rhombohedral SnGeSi6 (R3m) by PET-OMAD-S (machine-learned potential) -> ΔH_f 0.07 eV/atom
trigonal SnSi5 (P3m1) by DFT (PBE) -> ΔH_f 0.11 eV/atom